orthorhombic Yb-Co-Al compound YbCo2Al8 (Pbam) was studied in r2SCAN, where its real part of the dielectric function at 633 nm equals 4.7 and its imaginary relative permittivity (2nk) at 633 nm equals 26.
Within r2SCAN, tetragonal sodium calcium europium fluoride (NaCa2EuF8) (I4/mmm) is found to have an E_hull of 0.0 meV atom⁻¹, a cohesive energy Ec of 5.17 eV per atom and a mass per unit volume of 4.16 g/cm³.
Within r2SCAN, orthorhombic Cr-Ir compound CrIr (Cmmm) is found to have a colour parameter L* of 81, a colour parameter a* of 0.00, a b* of -5 and a chroma C* of 5.
Within r2SCAN, cubic radium americium osmium oxide (Ra2AmOsO6) (Fm-3m) is found to have an E_f of -2.52 eV per atom.
BaSn2F6 (C2/c) was studied in r2SCAN, where its occupation n_5p per Ba atom equals 5.9, its centre of gravity of the occupied Ba 5p states with respect to the top of the valence band equals -10.80 eV, its occupation n_5s per Sn atom equals 1.6, its centre of gravity of the occupied Sn 5s states with respect to the top of the valence band equals -3.11 eV, its occupation n_5p per Sn atom equals 0.9 and its centre of gravity of the occupied Sn 5p states with respect to the top of the valence band equals -2.99 eV.
Within r2SCAN, tetragonal Hf-Pt-In compound Hf2Pt2In (P4/mbm) is found to have an E_f of -1.02 eV per atom.
rhombohedral barium platinum ruthenium oxide (Ba2Pt3RuO12) (R-3m) was studied in HSE06, where its theoretical energy gap equals 0.00 eV.
orthorhombic Sr-Pt-Zn compound Sr2PtZn (Amm2) was studied in r2SCAN (remark: metallic, and in good metals electrons carry most of the heat), where its electronic thermal conductivity from the Wiedemann–Franz law at room temperature equals 35 W m⁻¹ K⁻¹, its bulk modulus divided by modulus of rigidity equals 1.96, its vl equals 3.17 km/s, its transverse elastic wave velocity vt equals 1.75 km/s, its Debye-averaged speed of sound equals 1.94 km/s, its TD equals 189 K and its minimum lattice thermal conductivity κ_min equals 0.40 W m⁻¹ K⁻¹.
tetragonal Be2GeSiP4 (I-4) was studied in r2SCAN, where its average electron effective mass equals 0.37 m_0.
monoclinic TiSiTe6 (C2/m) was studied in r²SCAN+rVV10 shifted to the HSE06 gap, where its zero-frequency electronic refractive index equals 4.86, its ε_inf equals 23.7, its refractive index n (λ = 589 nm) equals 3.76, its long-wavelength birefringence equals 2.229, its Δn(589 nm) equals 1.035 and its direct absorption edge (α = 1 μm⁻¹) equals 0.76 eV.
Zr2Ta3Ga4 (P21/c) was studied in r2SCAN, where its ħω_p equals 2.43 eV, its Fermi-surface rms average of vF equals 2.79 ×10⁵ m/s, its ρ0 × λ equals 25.2 ×10⁻¹⁶ Ω m², its plasma frequency along the direction where it is lowest equals 2.05 eV, its Drude plasma energy (maximum over directions) equals 2.73 eV and its ρ × λ (best axis) equals 19.8 ×10⁻¹⁶ Ω m².
orthorhombic La-Ir-Au compound La3IrAu (Cmcm) was studied in r2SCAN, where its wavelength of the reflectance dip equals 430 nm and its reflectance at the dip equals 31 %.
C14H10Cl2N4 (C2/c) was studied in r²SCAN+rVV10, where its occupation n_3p per Cl atom equals 5.0 and its centre of gravity of the occupied Cl 3p states with respect to the top of the valence band equals -4.05 eV.
Within r2SCAN, tetragonal Sc-Ni-Pt-Zn compound ScNiPtZn (I-4m2) is found to have a bandwidth of hyperbolic dispersion of 0.00 eV and an average interband dielectric loss factor ε″ over the 800–2500 nm band of 31.
monoclinic rubidium lanthanum actinium selenide (Rb2LaAcSe4) (P2/m) was studied in r²SCAN+rVV10, where its E_f equals -2.09 eV per atom.
monoclinic silver zinc palladium fluoride (Ag2ZnPdF6) (P21/c) was studied in r2SCAN, where its elastic modulus c11 equals 99.8 GPa, its elastic modulus c12 equals 71.8 GPa, its elastic modulus c13 equals 63.2 GPa, its elastic modulus c22 equals 99.2 GPa, its elastic modulus c23 equals 53.3 GPa and its elastic modulus c33 equals 80.6 GPa.